## regular Hf-O bond near the o-HfO2(100)/a-SiO2 interface, 0.6 Å into the orthorhombic HfO2 from interface 1, total charge 0, reaction: Hf-O + H2 → Hf-H + H-O
RPBE results
remark: one path at one site in one model; not checked against measurements
energy of the initial state relative to the neutral site alone and H2 in the gas: 0.45 eV
energy of the transition state relative to the neutral site alone and H2 in the gas: 2.18 eV
energy of the final state relative to the neutral site alone and H2 in the gas: 1.39 eV

## a regular In-O bond near the interface of Al2O3 on cation-terminated In0.5Ga0.5As(001), 0.5 Å into the amorphous Al2O3 from interface 1, the upper cation-terminated (001) face of In0.5Ga0.5As against Al2O3, total charge 0, reaction: among the atoms of In-O + H2, a step that breaks As-In, As-In, Ga-O, In-O and H-H and forms In-O, In-O, Ga-H and O-H
RPBE results
remark: one path at one site in one model; not checked against measurements
energy of the initial state relative to the neutral site alone and H2 in the gas: 0.85 eV